DFT results

Compound & Symmetry & System & Method & Remark & Isotropic hyperfine constant a(²⁹Si) [MHz] & Axial component b of the ²⁹Si hyperfine tensor (A∥ = a + 2b) [MHz] \\
\hline
β-silicon nitride & - & Ti dopant on a Si site next to a Mg dopant on a Si site, charge -1, spin 1/2, about C1 symmetry, nucleus: Si with 4 N at 1.72 to 1.74 Å, 1.74 Å from the atom with the most spin, the higher in isotropic coupling's size of 2 such & PBEsol on HSE06 geometries & the isotropic part lacks core polarization & 20.2 & 0.34 \\
silicon (Si) & - & Ni interstitial next to In on a lattice site, charge 0, spin 1/2, about Cs symmetry, nucleus: Si with 4 Si at 2.33 to 2.45 Å and 1 Ni at 2.37 Å, 2.37 Å from the atom with the most spin, mean of 2 alike & r2SCAN on HSE06 geometries & the isotropic part lacks core polarization & 11.6 & 1.18 \\
4H-SiC & P63mc & S on C's site next to vanadium (V, which isn't a vacancy) on Si's site, 4H polytype, charge +2, spin 1/2, on the quasi-cubic site of C and the quasi-cubic site of Si, about Cs symmetry, nucleus: Si with 4 C at 1.87 to 1.90 Å, 3.19 Å from the atom with the most spin, mean of 2 alike & PBEsol on HSE06 geometries & the isotropic part lacks core polarization & -6.64 & -0.48 \\
quartz (silica) & P3$_{2}$21 & Ga dopant on a Si site next to an Al dopant on a Si site, charge -1, spin 1/2, about C1 symmetry, nucleus: Si with 4 O at 1.58 to 1.62 Å, 3.4 Å from the atom with the most spin & r2SCAN on HSE06 geometries & the isotropic part lacks core polarization & 1.64 & -0.37 \\
Si2N2O & Cmc21 & Mn on Si's site, charge +1, spin 1, about C1 symmetry, nucleus: Si with 1 O at 1.61 Å and 3 N at 1.71 to 1.76 Å, 3.12 Å from the atom with the most spin & DD-PBE0 on HSE06 geometries & the isotropic part lacks core polarization & -6.64 & -0.91 \\
hafnium silicate (HfSiO$_{4}$) & I4$_{1}$/amd & La dopant on a Hf site, charge 0, spin 1/2, about C1 symmetry, nucleus: Si with 4 O at 1.59 to 1.65 Å, 1.65 Å from the atom with the most spin & DD-PBE0 on HSE06 geometries & the defect's images may have set the spin's place; the isotropic part lacks core polarization & 25.5 & -0.94 \\
ZrSiO4 & I41/amd & Al on Si's site next to Al on Si's site, charge -1, spin 1/2, about Cs symmetry, nucleus: Si with 4 O at 1.62 to 1.63 Å, 3.55 Å from the atom with the most spin, mean of 2 alike & r2SCAN on HSE06 geometries & this charge is never the stable one; the isotropic part lacks core polarization & 1.59 & -0.23 \\